crystal	symmetry	case	method	remark	result	expt.
CuAsS2	R3m	-	PBEsol	-	lattice constant a 4.129 Å; lattice constant c 16.17 Å; density 4.228 g/cm³; mean distance to the nearest neighbour 2.262 Å	-
Ga4Al3N7	R3m	-	r²SCAN+rVV10	-	hole mass (harmonic mean over directions) 0.761 m_e	-
GaSeF	P63mc	-	TASK	-	electron effective mass 0.11 m_e	-
Ru3Al5	C2/m	on the lattice of Ni3Al5	r²SCAN	-	density of states within about 0.2 eV of the Fermi level 0.469 states/eV per atom	-
InScGe2O7	C2	C2 ordered phase, 100% dissimilar pairs	r²SCAN	-	volume 12.8 Å³/atom	-
Ba3Bi2S7	I4/mmm	-	PBEsol	-	density of states within about 0.4 eV of the Fermi level 0.412 states/eV per atom	-
SrPbO2	P-3m1	-	MACE-MPA-0 (machine-learned potential)	-	formation energy -1.92 eV/atom	-
Pd3AuIn5Sn3	Cm	keeping the Cu3AuIn5Sn3 lattice	HSE06	-	density of states within about 0.4 eV of the Fermi level 0.298 states/eV per atom	-
CsVF6	F-43m	-	HSE06	-	calculated band gap 5.22 eV	-
PbMoSe4	P-1	-	PBEsol	-	shear modulus (Hill average) 15.90 GPa; Young's modulus (Hill average) 41.86 GPa; Poisson's ratio (Hill average) 0.317; longitudinal speed of sound in a polycrystal 2.938 km/s; transverse speed of sound in a polycrystal 1.523 km/s; elastic Debye temperature 173.6 K	-
Mn2Co3Ge	P-3m1	-	LDA	-	magnetic moment 1.50 μB/atom	-
MnCu4S5	I-4	ε_biax = +2% in the (001) plane	HSE06	-	calculated band gap 0.00 eV	-
CaZnO2	P21/m	2 GPa	PBEsol	-	calculated smallest direct gap 2.394 eV	-
Ga6PAs5	C2	+3% [100] uniaxial strain, lateral dimensions fixed	MVS	doubtful	electron effective mass 0.19 m_e	-
In3B2SbAs4	Imm2	-	r²SCAN	-	density 5.669 g/cm³; mean distance to the nearest neighbour 2.388 Å; lattice constant a 3.890 Å; lattice constant b 3.973 Å; lattice constant c 29.85 Å; mean distance from the Sb site to its 2 nearest neighbours 2.346 Å	-
SrPtCu4	P-6m2	-	PBEsol	-	formation energy -0.22 eV/atom	-
Mo4IrPt2Ni	Amm2	-	PBEsol	-	density of states within about 0.2 eV of the Fermi level 0.953 states/eV per atom	-
Ba4Hg2AsP3	P1	P1 ordered phase, 44% dissimilar pairs	MACE-MPA-0 (machine-learned potential)	-	bulk modulus 36 GPa	-
NbCoCu4	F-43m	+3% biaxial strain parallel to (001), zero out-of-plane strain	HSE06	doubtful: the average over energy may be far from the value at the Fermi level itself, and can even change the other way	density of states within about 0.2 eV of the Fermi level 0.154 states/eV per atom	-
L12 TaRh3	-	-	mBEEF	-	density of states within about 0.2 eV of the Fermi level 0.422 states/eV per atom; mean Fermi velocity 5.958 10⁵ m/s	-
Pd2Sn	Cmc21	-	PBEsol	-	calculated band gap 0.00 eV	Pd2Sn (C37, Pnma): band gap 0 eV (a metal, no gap)
KMnCl3	Pm-3m	at 1 GPa	PBEsol+DMFT	-	calculated band gap 4.42 eV	-
C6H8N3O5Re	P-1	-	rVV10	-	shear modulus (Hill average) 6.96 GPa; Young's modulus (Hill average) 18.14 GPa; Poisson's ratio (Hill average) 0.303	-
Y3Rh2Pt	P4/mmm	-	r²SCAN+SOC	-	volume 20.3 Å³/atom	-
Co2PtPd	P4/mmm	-	LDA	-	density of states within about 0.2 eV of the Fermi level 1.165 states/eV per atom; spin polarisation near the Fermi level -66.44 %; shear modulus (Hill average) 123.4 GPa; Young's modulus (Hill average) 318.4 GPa; elastic constant C11 468.8 GPa; elastic constant C12 116.9 GPa	-
Ca3MgGe6	Pm	-	PBEsol	-	volume 26.1 Å³/atom	-
AuBGeS4	I-4	-	r²SCAN	-	formation energy -0.29 eV/atom	-
C18H10Cl2As2	P21/c	-	HSE06+D3	-	electron effective mass 2.44 m_e	-
ZrTiV3Pt	R3m	-	vdW-DF-C09	doubtful: it includes the strain energy of another functional's geometry	formation energy -0.39 eV/atom	-
Ni2Al3	I4/mmm	-	PBEsol+DMFT	-	largest lasting moment of a d shell in the paramagnet 0.027 μB; largest instantaneous moment of a d shell 0.927 μB; mass enhancement of the quasiparticles 1.103	-
Fe2PtPdNi4	Pmm2	-	WC	-	density of states within about 0.2 eV of the Fermi level 0.796 states/eV per atom; spin polarisation near the Fermi level -59.77 %; largest spin moment on one atom 2.962 μB	-
LiSc4Co2	R-3m	keeping the LiSc4Ir2 lattice	PBEsol	-	mean distance to the nearest neighbour 2.713 Å; mean distance from the Co site to its 11 nearest neighbours 2.876 Å	-